Calculated properties

Calculations on an O atom (bonded to 1 In, 1 Ga and 1 Zn; 2.85 Å from the defect) at interstitial H (charge -1; as H on metal; nearest metals Ga at 1.8 Å, In at 2.0 Å, Zn at 2.3 Å, Ga at 2.9 Å and In at 3.2 Å) in amorphous InGaZnO4 with r2SCAN meta-GGA (remark: not checked against measurements; a learned potential made the glass; usually not the lowest form at this charge; includes a lasting rearrangement of the glass; without the cell's charged background, about 0.2 eV higher per unit of positive charge; with the core hole its sign may differ) yield an initial-state oxygen 1s core-electron binding energy minus its mean value in the film without defects of -0.23 eV and an initial-state oxygen 1s core-electron binding energy minus that of the same atom without the defect of -0.23 eV.